Calculated properties

Formula & Space group & Case & Method & Remark & Result \\
\hline
NaAgHgGeSSe$_{3}$ & P1, no. 1 & - & r²SCAN & - & maximum zone-centre vibrational frequency of the computational cell 363.8 cm^-1 \\
Al$_{3}$N$_{2}$As & P3m1, no. 156 & - & GGA-PBEsol & - & density of electronic states g(E) within roughly 0.4 eV on either side of the Fermi level 0.164 states/eV per atom \\
Cd$_{2}$MnS$_{3}$ & P6$_{3}$mc, no. 186 & on the lattice of Cd2ZnS3 & r²SCAN & - & calculated band gap E$_{g}$ 1.07 eV \\
RuAgO$_{3}$ & Pmmm, no. 47 & - & HSE & - & E$_{form}$ -0.53 eV atom⁻¹ \\
CaLa$_{3}$Fe$_{4}$C$_{4}$ & I4mm, no. 107 & - & r²SCAN & - & calculated band gap E$_{g}$ 0.00 eV \\
Ti3MoRu2 & P4/mmm & - & r²SCAN & without LO-TO splitting & ω$_{max}$(Γ) 354 cm^-1 \\
CaZnP & C2/m, no. 12 & - & r²SCAN & - & lowest zone-center optical phonon frequency (negative if imaginary) 121.3 cm^-1 \\
KRb2CuO2 & I4/mmm & - & SOGGA & - & Hill-averaged shear modulus G$_{H}$ 11.37 GPa; E$_{VRH}$ 30.44 GPa; elastic constant C$_{11}$ 55.36 GPa; elastic constant C$_{12}$ 9.69 GPa; elastic constant C$_{13}$ 17.11 GPa \\
AlB$_{4}$N$_{4}$P & R3m, no. 160 & - & HSE & - & calculated band gap E$_{g}$ 0.44 eV \\
Zr2Ti3VO2 & Imm2 & -3.6% uniaxial strain along [010], other dimensions held & HSE12s & - & density of electronic states g(E) within roughly 0.2 eV on either side of the Fermi level 0.429 states/eV per atom \\
MoAl$_{2}$Cu & P4/mmm, no. 123 & - & HSE & doubtful & Fermi velocity averaged over the Fermi surface 6.401 10⁵ m/s \\
BaPt$_{5}$ & P6/mmm, no. 191 & - & HSE & - & density of electronic states g(E) within roughly 0.4 eV on either side of the Fermi level 0.532 states/eV per atom \\